Calculations on a cubic GaAs(110)/cubic CeO2(110) heterostructure with r2SCAN+rVV10 with HSE06 band edges yield a band offset VBM(film) − VBM(substrate) of 2.59 eV and a band offset CBM(film) − CBM(substrate) of 0.41 eV.
With r2SCAN+rVV10 with HSE06 band edges, we obtain for R-3m Al4C3(0001) on I41/amd ZrSiO4(100) a band offset VBM(film) − VBM(substrate) of 4.32 eV and a band offset CBM(film) − CBM(substrate) of -0.02 eV.